{"formula": "α-cristobalite SiO2(101) with 4.9 single silanols per nm²", "case": "band of the C-C stretch of CH bonded to two C and Ru (the lower in wavenumber of 2 such; one mode per cell) at the reacting site before the step O-Ru(C5H5)* + H2O → O-Ru(OH)* + CpH (earlier: RuCp2 binds at O-H and loses Cp as CpH), 1.6 nm² cell", "xc": "PBEsol", "remark": "not checked against measurements; rough, from few k-points", "absolute IR intensity A per cell (E ∥ surface, both directions summed) [km/mol]": 2.0}